Simulation summary

We ran r2SCAN+rVV10 on the etch step H(g) → H (on the site's own Si), with the surface's Ge-Si parted (the first reaction of H• near the Si-Si dimer bond of (*Ge)(*Si)(*SiH)SiH; Ge in place of one of the site's Si neighbours) on dimer-reconstructed Si(100)-(2×1) surface with each dimer atom capped by one H (1.18 nm² cell) and found that its new Si–H bond length in the product is 1.50 Å.